Simulation summary

Formula & Symmetry & Case & Method & Remark & PAW-sphere p spin population of the atom [electrons] \\
\hline
HfO2 & Pca21 & La on Hf's site next to interstitial H, charge -1, spin 1/2, about C1 symmetry, nucleus: O with 1 H at 1.61 Å, 2 Hf at 2.03 to 2.09 Å and 1 La at 2.26 Å, 1.61 Å from the atom with the most spin & HSE06 & this charge is never the stable one; the electron may be partly the host's own & 0.211 \\